Task: estimate the r2SCAN meta-GGA result for Y7SiSe5 (space group Cmcm).
Answer: (ρλ)_max (worst transport axis) 44.5 ×10⁻¹⁶ Ω m²

Task: estimate the r2SCAN meta-GGA result for La6CoPd3 (space group P2_1/c, #14).
Answer: (ρλ)_max (worst transport axis) 38.4 ×10⁻¹⁶ Ω m²

Task: estimate the r2SCAN meta-GGA result for Sr2Pd3SnGe4 (space group P-4m2).
Answer: (ρλ)_max (worst transport axis) 35.9 ×10⁻¹⁶ Ω m²

Task: estimate the r2SCAN meta-GGA result for Sc2IrPd (space group P4/mmm, #123).
Answer: (ρλ)_max (worst transport axis) 15.6 ×10⁻¹⁶ Ω m²

Task: estimate the r2SCAN meta-GGA result for Ti3Ni2Pt2As4 (space group Pm, #6).
Answer: (ρλ)_max (worst transport axis) 138 ×10⁻¹⁶ Ω m²

Task: estimate the r2SCAN meta-GGA result for La2B3Cl (space group P-6m2, #187).
Answer: (ρλ)_max (worst transport axis) 49.1 ×10⁻¹⁶ Ω m²

Q: What does r2SCAN meta-GGA give for Sr8Mg2Ga (space group C2/m, #12)?
A: The (ρλ)_max (worst transport axis) is 70.3 ×10⁻¹⁶ Ω m² and the spin polarization P of the electric current is -72 %.

Q: What does r2SCAN meta-GGA give for BaZnIn2Sn (space group I4mm, #107)?
A: The (ρλ)_max (worst transport axis) is 58.6 ×10⁻¹⁶ Ω m².

Task: estimate the r2SCAN meta-GGA result for Mg2Rh2Zn3 (space group C2/m).
Answer: (ρλ)_max (worst transport axis) 22.3 ×10⁻¹⁶ Ω m²

Q: What does r2SCAN+rVV10 give for In3Te4 (space group R-3m, #166)?
A: The (ρλ)_max (worst transport axis) is 130 ×10⁻¹⁶ Ω m².

Task: estimate the r2SCAN meta-GGA result for SrPdGe (space group I4_1md, #109).
Answer: (ρλ)_max (worst transport axis) 41.3 ×10⁻¹⁶ Ω m²

Task: estimate the r2SCAN meta-GGA result for YZrCu2 (space group P4/mmm, #123).
Answer: (ρλ)_max (worst transport axis) 26.6 ×10⁻¹⁶ Ω m²

Task: estimate the r2SCAN meta-GGA result for CuPdIrS4 (space group Imma, #74).
Answer: (ρλ)_max (worst transport axis) 180 ×10⁻¹⁶ Ω m²

Task: estimate the r2SCAN meta-GGA result for BaMg2Au2Sn2 (space group R-3m, #166).
Answer: (ρλ)_max (worst transport axis) 38.9 ×10⁻¹⁶ Ω m²

Task: estimate the r2SCAN meta-GGA result for Pd5ZnAs (space group P4/mmm, #123).
Answer: (ρλ)_max (worst transport axis) 17.7 ×10⁻¹⁶ Ω m²

Q: What does r2SCAN meta-GGA give for Hf3NiPd2Al3 (space group P-62m, #189)?
A: The (ρλ)_max (worst transport axis) is 209 ×10⁻¹⁶ Ω m².

Task: estimate the r2SCAN meta-GGA result for La2CoIn (space group P4/mmm, #123).
Answer: (ρλ)_max (worst transport axis) 24.6 ×10⁻¹⁶ Ω m² and spin polarization P of the electric current 24 %

Q: What does r2SCAN meta-GGA give for Ca2Cu3Al9 (space group C2/c, #15)?
A: The (ρλ)_max (worst transport axis) is 24.4 ×10⁻¹⁶ Ω m².

Task: estimate the r2SCAN meta-GGA result for Sc4InC2Bi (space group P-6m2, #187).
Answer: (ρλ)_max (worst transport axis) 417 ×10⁻¹⁶ Ω m²

Q: What does r2SCAN meta-GGA give for Hf2Ti4Sn3C3 (space group C2/c, #15)?
A: The (ρλ)_max (worst transport axis) is 29.0 ×10⁻¹⁶ Ω m².

Task: estimate the r2SCAN meta-GGA result for MnTh2N3 (space group Immm).
Answer: (ρλ)_max (worst transport axis) 129 ×10⁻¹⁶ Ω m²

Q: What does r2SCAN meta-GGA give for Nb2RhZn (space group P4/mmm, #123)?
A: The (ρλ)_max (worst transport axis) is 10.7 ×10⁻¹⁶ Ω m².

Q: What does r2SCAN meta-GGA give for Co2Ni (space group Pnma, #62)?
A: The (ρλ)_max (worst transport axis) is 8.55 ×10⁻¹⁶ Ω m² and the spin polarization P of the electric current is 66 %.

Task: estimate the r2SCAN meta-GGA result for La3Au7Ge4 (space group C2/m, #12).
Answer: (ρλ)_max (worst transport axis) 42.2 ×10⁻¹⁶ Ω m²

Task: estimate the r2SCAN meta-GGA result for CoAsTe (space group Pmn2_1, #31).
Answer: (ρλ)_max (worst transport axis) 90.8 ×10⁻¹⁶ Ω m²

Q: What does r2SCAN meta-GGA give for Sc2HfNi3 (space group Cmmm, #65)?
A: The (ρλ)_max (worst transport axis) is 10.9 ×10⁻¹⁶ Ω m².

Q: What does r2SCAN meta-GGA give for MnPd3Cu (space group C2/c)?
A: The (ρλ)_max (worst transport axis) is 26.1 ×10⁻¹⁶ Ω m².

Task: estimate the r2SCAN+rVV10 result for AuBiSb2 (space group C2/m, #12).
Answer: (ρλ)_max (worst transport axis) 15.1 ×10⁻¹⁶ Ω m²

Task: estimate the r2SCAN+rVV10 result for Mg2RhBi2 (space group I4_1/amd, #141).
Answer: (ρλ)_max (worst transport axis) 24.3 ×10⁻¹⁶ Ω m²

Q: What does r2SCAN meta-GGA give for MgAgAl3 (space group P21/m)?
A: The (ρλ)_max (worst transport axis) is 15.3 ×10⁻¹⁶ Ω m².

Task: estimate the r2SCAN meta-GGA result for Ca3Mg2Rh (space group C2/c, #15).
Answer: (ρλ)_max (worst transport axis) 23.2 ×10⁻¹⁶ Ω m²

Task: estimate the r2SCAN meta-GGA result for CaAu2ZnAl (space group I-4m2).
Answer: (ρλ)_max (worst transport axis) 15.7 ×10⁻¹⁶ Ω m²